First-principles data

AM05 run on Sb3As [R3m] finished: maximum zone-centre vibrational frequency of the computational cell = 185.8 cm^-1
r²SCAN run on Ga2AlAs3, thin film exposing the (11-20) face, approximately 8 Å thick, {110} in cubic notation finished: CBM depth below vacuum = 4.05 eV
PET-MAD-S 1.6 (machine-learned potential) run on Sn4Ge8Se3STe8 [P3m1] finished: volume = 28.1 Å^3/atom
TPSS run on HgMg4ZnS4Se2 [Cm], Bi substituting for S (site 1 of 4), 1 in 8 finished: calculated largest eigenvalue gap in the neighborhood of the Fermi level = 0.535 eV, calculated energy gap between occupied and unoccupied states = 0.103 eV
PBE run on (111) α-CaF2 surface, d_slab = 15.9 Å finished: surface formation energy = 0.37 J m⁻² [experiment: surface energy = 0.45 J/m² (fluorite, single crystal, (111) face, cleavage)]
PET-OMat-S (machine-learned potential) run on SnGeRhVTe6, nanosheet finished: ΔE_f = -0.21 eV/atom
vdW-DF-cx run on LaYTaNbO8 [C2, monoclinic] (remark: doubtful: it includes the strain energy of another functional's geometry) finished: ΔH_mix relative to LaYTa2O8 (C2) and LaYNb2O8 (C2) = -0.411 meV atom⁻¹
PBEsol run on (001) TiN surface, d_slab = 4.2 Å finished: D(E) averaged from about 0.2 eV below to about 0.2 eV above E_F = 0.542 states/eV per atom